DFT results

[r²SCAN] Lu [P63/mmc], -2% uniaxial strain along [0001]: near-Fermi-level density of states (DOS, window half-width ≈ 0.2 eV) = 1.563 states/eV per atom, average vF = 3.279 10⁵ m/s, direction-averaged Drude plasma frequency = 4.260 eV, unscreened plasma energy in the basal plane = 3.572 eV, c-axis Drude plasma frequency = 5.377 eV, (ρλ)_avg over directions = 9.934 10⁻¹⁶ Ω m²
[RPBE] hcp Mg [P63/mmc]: near-Fermi-level density of states (DOS, window half-width ≈ 0.2 eV) = 0.350 states/eV per atom, average vF = 10.37 10⁵ m/s
[GGA-PBE] RuIrPtCu [P3m1, no. 156]: near-Fermi-level density of states (DOS, window half-width ≈ 0.2 eV) = 0.996 states/eV per atom, average vF = 4.131 10⁵ m/s
[DFT-LDA] HfTaC2 [P4/nmm, no. 129]: near-Fermi-level density of states (DOS, window half-width ≈ 0.2 eV) = 0.232 states/eV per atom